First-principles data

When RhTaO4 (P-421m) is calculated with r2SCAN+rVV10, the net magnetization is 0.00 μ_B/atom. When NaCaCu2P2 (P-3m1) is calculated with r2SCAN, the net magnetization is 0.00 μ_B/atom. We ran HSE06 on As$_2$BaInRb (No. 12) and found that its net magnetization is 0.00 μ_B/atom. When As$_4$CdGe$_2$Zn (No. 82) is calculated with r2SCAN, the net magnetization is 0.00 μ_B/atom.